DFT results

Crystal, Symmetry, System, Method, Charge-state transition level (0/-1) referenced to the VBM [eV], Charge-state transition level (0/-1) under the CBM [eV]
monoclinic hafnium oxide, P2_1/c, "lithium replacing hafnium, μ_tot(q = 0) = 1 μB, μ_tot(q = -1) = 0 μB", HSE, 1.50, 4.22